Computed values

RuMoV (P4/nmm) by r2SCAN meta-GGA → a 3.031 Å, unit cell dimension c 9.277 Å, density ρ 9.665 g/cm3, mean nearest-neighbour (NN) spacing 2.556 Å, smallest interatomic separation 2.514 Å
LiInF3, (001) film, about 13 Å thick (on the ordered crystal's own axes) by HSE06 hybrid DFT → theoretical energy gap 0.0 eV
PtIr3 (R-3m) by HSE06 hybrid DFT (remark: doubtful: it includes the strain energy of another functional's geometry) → ΔH_f 0.0 eV per atom
Ga2GeO5 (Pnnm), Cd dopant on a Ga site (Cd_{Ga}) (6-fold site), site fraction 1/8 by HSE06 hybrid DFT → theoretical electronic gap between occupied and empty levels 0.000 eV